DFT results

Crystal & Space group & Theory & Result \\
\hline
IrAc2CaO6 & P21/c, No. 14 & r2SCAN & electrons per atom (filled shells, Ac 6d) 1.1; band centre from the valence band top (filled shells, Ac 6d) -4.09 eV; electrons per atom (filled shells, Ac 5f) 0.4; band centre from the valence band top (filled shells, Ac 5f) -3.63 eV; electrons per atom (filled shells, Ir 5d) 6.6; band centre from the valence band top (filled shells, Ir 5d) -3.50 eV \\
Au3Ag4Pt2 & P-1, No. 2 & r2SCAN & electrons per atom (filled shells, Pt 5d) 9.3; band centre from the Fermi level (filled shells, Pt 5d) -2.32 eV; electrons per atom (filled shells, Ag 4d) 9.9; band centre from the Fermi level (filled shells, Ag 4d) -4.53 eV; electrons per atom (filled shells, Au 5d) 9.8; band centre from the Fermi level (filled shells, Au 5d) -4.26 eV \\
K3NpO6H2 & Pccn, No. 56 & r2SCAN & electrons per atom (filled shells, O 2p) 4.7; band centre from the valence band top (filled shells, O 2p) -1.92 eV; electrons per atom (filled shells, H 1s) 0.3; band centre from the valence band top (filled shells, H 1s) -4.93 eV \\
TlKGeO4 & P21/m, No. 11 & r2SCAN & electrons per atom (filled shells, K 3p) 6.0; band centre from the valence band top (filled shells, K 3p) -11.42 eV; electrons per atom (filled shells, Tl 6s) 0.8; band centre from the valence band top (filled shells, Tl 6s) -5.04 eV; electrons per atom (filled shells, Tl 6p) 0.7; band centre from the valence band top (filled shells, Tl 6p) -2.66 eV \\
Eu4Na5Si4O16F & I-4, No. 82 & r2SCAN & electrons per atom (filled shells, Eu 5d) 1.2; band centre from the valence band top (filled shells, Eu 5d) -3.06 eV; electrons per atom (filled shells, Eu 4f) 6.2; band centre from the valence band top (filled shells, Eu 4f) -0.79 eV; electrons per atom (filled shells, Si 3p) 0.9; band centre from the valence band top (filled shells, Si 3p) -3.87 eV \\
Pt4Y3Ge2 & C2/m, No. 12 & r2SCAN & electrons per atom (filled shells, Ge 4p) 3.0; band centre from the Fermi level (filled shells, Ge 4p) -3.59 eV \\
C10H18N2O6Zn2 & P21/c, No. 14 & r2SCAN+rVV10 & electrons per atom (filled shells, N 2p) 3.6; band centre from the valence band top (filled shells, N 2p) -4.85 eV; electrons per atom (filled shells, H 1s) 0.7; band centre from the valence band top (filled shells, H 1s) -5.11 eV; electrons per atom (filled shells, Zn 3d) 9.9; band centre from the valence band top (filled shells, Zn 3d) -4.23 eV \\
MnUSe4 & P2/m & r2SCAN+rVV10 & electrons per atom (filled shells, Mn 3d) 5.3; band centre from the Fermi level (filled shells, Mn 3d) -3.45 eV; electrons per atom (filled shells, U 6d) 2.7; electrons per atom (filled shells, U 5f) 2.8; band centre from the Fermi level (filled shells, U 5f) -1.12 eV; electrons per atom (filled shells, Se 4p) 4.4 \\